1. perovskite (BaZrO$_{3}$)_8 cell with La occupying 2 of the Ba positions and 1 more left vacant, min-energy config. found, stress = 0, SG Pm: r2SCAN+rVV10 (remark: not checked against measurements) mean bond length of La 2.681 Å, shortest bond of La 2.487 Å, effective coordination number of La 9.3, largest displacement of La from its ideal site 0.18 Å, mean bond length of Ba 2.881 Å, shortest bond of Ba 2.662 Å
2. a-In–Ga–Zn–O with cation ratio In:Ga:Zn = 3:1:1, In atom (bonded to 6 O; 3.55 Å from the defect) at interstitial H (charge -1; as H on metal; nearest metals Zn at 1.6 Å, In at 2.0 Å, In at 2.7 Å, Ga at 3.1 Å and In at 3.4 Å): HSE06 on r2SCAN geometries (remark: such values missed their lab check, which had only other elements; a learned potential made the glass; usually not the lowest form at this charge) quadrupole coupling C_Q of ¹¹⁵In -208 MHz